{"compound": "thermal-mode ALD of CoSi, step 1 Co(CH2CHCH2)(CO)3, step 2 Si3H8, on the CoSi(100) growth surface with both Co and Si in the terminating layer", "system": "doses: 10 Pa for 2 s then 100 Pa for 10 s, with 5 s purges", "method": "a mean-field microkinetic model on rev-vdW-DF2 (worse than guessing on published processes)", "remark": "this model missed its lab check; growth from the precursor alone may be false; the model has no sink for the precursor's carbon, so any that stays limits growth; no growth of CoSi, with solid C favoured; that may be false, as this functional puts deposition too far uphill; not yet steady", "net Co GPC at 100 °C [atoms/nm²]": 0.027, "net Si GPC at 100 °C [atoms/nm²]": 0.054}
{"compound": "thermal ALD of CoSi2 on Si-terminated CoSi2(111) from Co(iPr-dad)2, then SiH4, then H2", "system": "doses: 10 Pa for 2 s then 100 Pa for 10 s then 100 Pa for 10 s, with 5 s purges, iPr-dad: 1,4-diisopropyl-1,4-diazabutadiene", "method": "a mean-field microkinetic model on rev-vdW-DF2 (worse than guessing on published processes)", "remark": "this model missed its lab check; growth from the precursor alone may be false; the model has no sink for the precursor's carbon, so any that stays limits growth; no growth of CoSi2, with solid Si3N4 favoured; that may be false, as this functional puts deposition too far uphill", "net Co GPC at 200 °C [atoms/nm²]": 0.00, "net Si GPC at 200 °C [atoms/nm²]": 0.00, "net Co GPC at 300 °C [atoms/nm²]": 0.00, "net Si GPC at 300 °C [atoms/nm²]": 0.00, "net Co GPC at 400 °C [atoms/nm²]": 0.025, "net Si GPC at 400 °C [atoms/nm²]": 0.049}